We ran PET-MAD-S 1.6+D3(BJ) (machine-learned potential) on cubic rubidium hexafluorotantalate [Fm3̄m] and found that its lowest optical phonon frequency at Γ (imaginary shown as negative) is 49.89 1/cm.
We ran PET-OMAD-S (machine-learned potential) on orthorhombic WGe₅C₆ [C222] and found that its lowest optical phonon frequency at Γ (imaginary shown as negative) is 137.4 1/cm.
We ran PBEsol on rhombohedral Hf₂ZrCN [R3m] and found that its lowest optical phonon frequency at Γ (imaginary shown as negative) is 96.74 1/cm.
We ran r2SCAN on cubic Hg₄SSe₃ [P4̄3m] and found that its lowest optical phonon frequency at Γ (imaginary shown as negative) is 11.66 1/cm.
We ran r2SCAN on wurtzite MgTe [P63mc] (-2% uniaxial strain along [11-20]) and found that its lowest optical phonon frequency at Γ (imaginary shown as negative) is 40.19 1/cm, its average ε∞ is 4.959 and its isotropically averaged refractive index n(λ → ∞) is 2.227.
We ran HSE06 on hexagonal LiCuGa₂O₄ [P6̄m2] and found that its lowest optical phonon frequency at Γ (imaginary shown as negative) is -198.5 1/cm.
When Li2H4O2BrI [Pmm2] (-1% uniaxial strain along [001]) is calculated with PBEsol, the lowest optical phonon frequency at Γ (imaginary shown as negative) is 43.20 1/cm, the average ε∞ is 3.290 and the isotropically averaged refractive index n(λ → ∞) is 1.814.
We ran r2SCAN on B5P3Sb2 [R3m] and found that its lowest optical phonon frequency at Γ (imaginary shown as negative) is 83.56 1/cm.
We ran PBEsol on Hf2Se [P63/mmc] and found that its lowest optical phonon frequency at Γ (imaginary shown as negative) is 75.54 1/cm.
We ran PET-OMat-S (machine-learned potential) on cubic TiTaW₂ [F4̄3m] and found that its lowest optical phonon frequency at Γ (imaginary shown as negative) is 126.3 1/cm.
We ran r2SCAN on rhombohedral LiLuC₂O₆ [R3̄] and found that its lowest optical phonon frequency at Γ (imaginary shown as negative) is 102.0 1/cm, its average ε∞ is 2.883, its isotropically averaged refractive index n(λ → ∞) is 1.698 and its optical anisotropy Δn (ne − no) is -0.215.
We ran PET-OMAD-S (machine-learned potential) on cubic Zr₆In₂N [Fm3̄m] and found that its lowest optical phonon frequency at Γ (imaginary shown as negative) is 101.5 1/cm.
We ran HSE12s on monoclinic Ca₂ZrSnN₄ [P2/m] and found that its lowest optical phonon frequency at Γ (imaginary shown as negative) is 108.9 1/cm.
We ran LDA on Y2BiO2 [I4/mmm] and found that its lowest optical phonon frequency at Γ (imaginary shown as negative) is 64.12 1/cm.
We ran PBEsol on rhombohedral Ta₂V₃Mo [R3̄m] and found that its lowest optical phonon frequency at Γ (imaginary shown as negative) is 153.0 1/cm, its basal-plane ρe-ph at 300 K is 21.53 μΩ·cm, its c-axis electron-phonon resistivity at 300 K is 16.31 μΩ·cm, its electron-phonon coupling strength λ is 0.217 and its conduction-electron mean free path at 300 K is 11.25 nm.
When Nb3CrC4 [Pm-3m] (-1% biaxial strain in the (001) plane) is calculated with PET-OMat-S (machine-learned potential), the lowest optical phonon frequency at Γ (imaginary shown as negative) is 67.77 1/cm.
When tetragonal MoRu₂Ni₂ [I4mm] (+1.5% shear strain between [001] and [110]) is calculated with PET-OMat-S (machine-learned potential), the lowest optical phonon frequency at Γ (imaginary shown as negative) is 109.5 1/cm.
We ran HSE12 on tetragonal ScZrGa [I4mm] and found that its lowest optical phonon frequency at Γ (imaginary shown as negative) is 154.1 1/cm.
We ran r2SCAN on monoclinic Sr₂Ge₄Sb₃As [Cm] and found that its lowest optical phonon frequency at Γ (imaginary shown as negative) is 41.31 1/cm.
When cubic Eu₂FeH₆ [Fm3̄m] (+1% biaxial strain in the (001) plane) is calculated with r2SCAN, the lowest optical phonon frequency at Γ (imaginary shown as negative) is 102.1 1/cm.
When hexagonal La₂CdCuSi₂ [P6̄m2] is calculated with PBEsol, the lowest optical phonon frequency at Γ (imaginary shown as negative) is 44.15 1/cm.
We ran PBEsol on monoclinic Ag₄SiGeTe₆ [Cm] and found that its lowest optical phonon frequency at Γ (imaginary shown as negative) is 25.50 1/cm.
We ran r2SCAN on tetragonal Fr₂ZnF₅ [P4/mmm] and found that its lowest optical phonon frequency at Γ (imaginary shown as negative) is 44.33 1/cm.
When CsPbCO3F [P-6m2] is calculated with r2SCAN, the lowest optical phonon frequency at Γ (imaginary shown as negative) is -97.45 1/cm, the average ε∞ is 3.157, the isotropically averaged refractive index n(λ → ∞) is 1.777 and the optical anisotropy Δn (ne − no) is -0.139.
When tetragonal vanadium nitride [I4₁md] is calculated with PBEsol, the lowest optical phonon frequency at Γ (imaginary shown as negative) is 303.8 1/cm.
We ran Stillinger-Weber (force field) on rhombohedral Cd₄HgSSe₄ [R3m] (+0.8% biaxial strain in the (0001) plane) and found that its lowest optical phonon frequency at Γ (imaginary shown as negative) is 36.71 1/cm.
We ran PET-OMat-S (machine-learned potential) on tetragonal KTaAs₂ [I4̄2d] and found that its lowest optical phonon frequency at Γ (imaginary shown as negative) is 28.82 1/cm.
When monoclinic ZnCdSSe [Cm] (at 0.5 GPa) is calculated with PBEsol, the lowest optical phonon frequency at Γ (imaginary shown as negative) is 39.33 1/cm.
We ran PET-OMat-S (machine-learned potential) on orthorhombic SrCaIr₄Ge₄ [Cmmm] (+1% biaxial strain in the (001) plane) and found that its lowest optical phonon frequency at Γ (imaginary shown as negative) is 68.10 1/cm.
We ran PBEsol on hcp ruthenium [P6₃/mmc] (-1% uniaxial strain along [1-100]) (remark: doubtful: the k-mesh, or the interpolation on it, may be too coarse) and found that its lowest optical phonon frequency at Γ (imaginary shown as negative) is 198.6 1/cm.
When ScRhAu2 [P4/mmm] (-3% uniaxial strain along [110]) is calculated with r2SCAN, the lowest optical phonon frequency at Γ (imaginary shown as negative) is 91.70 1/cm.
When tetragonal YGaN₂ [P4̄m2] is calculated with AM05, the lowest optical phonon frequency at Γ (imaginary shown as negative) is 158.6 1/cm.